Calculated properties

When the reaction ZrH2* + 2 F* → ZrH2F2(g) at the added Zr atom (originally bonded to 6 F) on β-ZrF4(100) plus one ZrF4 formula unit (lateral cell area of 1.54 nm²) is calculated with ωB97M-V//r²SCAN+rVV10 (remark: not checked against measurements), the desorption energy (E_des) of the etch product is 2.39 eV.
When the reaction Ca(TMEDA)* + 2 F* → Ca vacancy + CaF2(TMEDA)(g) (TMEDA = tetramethylethylenediamine) at a top Ca atom (originally bonded to 7 F) on (111) surface of CaF2 (lateral cell area of 1.52 nm²) is calculated with r²SCAN+rVV10 (remark: not checked against measurements), the desorption energy (E_des) of the etch product is 5.82 eV.
When the reaction Sn(THF)* + 4 F* → Sn vacancy + SnF4(THF)(g) at a top Sn atom (originally bonded to 6 F) on SnF4(001) (1.65 nm² cell) is calculated with ωB97M-V//r²SCAN+rVV10 (remark: not checked against measurements), the desorption energy (E_des) of the etch product is 4.61 eV.
We ran r²SCAN+rVV10 on the reaction Cu(NH3)* + Cl* → Cu vacancy + CuCl(NH3)(g) at a top Cu atom (originally bonded to 3 Cl) on (110) surface of CuCl (lateral cell area of 1.60 nm²) (remark: not checked against measurements; the whole slab distorted, so it may not be the real surface) and found that its desorption energy (E_des) of the etch product is 1.93 eV.
When the reaction Hf(CH3)* + 3 F* → Hf vacancy + HfF3(CH3)(g) at a top Hf atom (originally bonded to 6 F) on (-111) surface of HfF4 (lateral cell area of 1.78 nm²) is calculated with HSE06-D3(BJ)//r²SCAN+rVV10 (remark: not checked against measurements), the desorption energy (E_des) of the etch product is 2.67 eV.
When the reaction In(tfac)2* + F* → In vacancy + InF(tfac)2(g) (tfac = trifluoroacetylacetonate) at a top In atom (originally bonded to 6 F) on (01-12) surface of InF3 (lateral cell area of 1.17 nm²) is calculated with RPBE//r²SCAN+rVV10 (remark: not checked against measurements; a state may be metastable), the desorption energy (E_des) of the etch product is 0.89 eV.
When the reaction ZrBr* + 3 F* → ZrF3Br(g) at the added Zr atom (originally bonded to 6 F) on β-ZrF4(100) plus one ZrF4 formula unit (lateral cell area of 1.54 nm²) is calculated with HSE06-D3(BJ)//r²SCAN+rVV10 (remark: not checked against measurements), the desorption energy (E_des) of the etch product is 1.58 eV.
We ran ωB97M-V//r²SCAN+rVV10 on the reaction Sr(CO)* + 2 F* → Sr vacancy + SrF2(CO)(g) at a top Sr atom (originally bonded to 7 F) on (111) surface of SrF2 (lateral cell area of 1.29 nm²) (remark: not checked against measurements) and found that its desorption energy (E_des) of the etch product is 6.81 eV.